{"formula": "wurtzite AlN", "sg": "P6₃mc, #186", "case": "Sc atom occupying an Al lattice site adjacent to a B atom occupying an Al lattice site (Sc_Al–B_Al), charge -1, spin 1/2, about C1 symmetry, nucleus: N with 4 Al at 1.89 to 1.94 Å and 1 Sc at 2.86 Å, 2.86 Å from the atom with the most spin", "xc": "HSE06", "isotropic part of the nitrogen-14 hyperfine tensor [MHz]": 22.9, "¹⁴N dipolar HFCC A_dip (A∥ = A_iso + 2A_dip) [MHz]": 1.07, "quadrupolar coupling constant CQ for nitrogen-14 [MHz]": 0.56, "asymmetry parameter of the electric-field-gradient (EFG) tensor": 0.41, "net spin within the atom's Voronoi cell [electrons]": 0.042, "integrated s spin density inside the atomic PAW sphere [electrons]": 0.007}
{"formula": "wurtzite GaN", "case": "Mn atom occupying a Ga lattice site adjacent to a Mg atom occupying a Ga lattice site (Mn_Ga–Mg_Ga), charge -1, spin 2, about Cs symmetry, nucleus: N with 1 Mn at 1.89 Å, 2 Ga at 1.92 Å and 1 Mg at 2.09 Å, 1.89 Å from the atom with the most spin", "xc": "r²SCAN on HSE06 geometries", "remark": "in a test radical the isotropic part was over 25% off the all-electron value", "isotropic part of the nitrogen-14 hyperfine tensor [MHz]": -0.16, "¹⁴N dipolar HFCC A_dip (A∥ = A_iso + 2A_dip) [MHz]": -1.83}